1. NaSr2Cd (Fm-3m): r²SCAN ΔHf -0.1 eV per atom
2. cubic Na2O6Sr2 (I213, No. 199), ion: Na, by: vacancy: the learned potential PET-MAD (on structures that it relaxed and DFT didn't) Na vacancy migration barrier from a machine-learned potential 0.48 eV, activation energy for sodium migration in all three dimensions by the vacancy mechanism, from a machine-learned interatomic potential 0.48 eV
3. hexagonal OsScSi (P-62m, No. 189): r²SCAN ΔHf -0.9 eV per atom
4. tetragonal BiLa2 (I4/mmm, No. 139): r2SCAN+rVV10 magnetic moment 0.3 μB per atom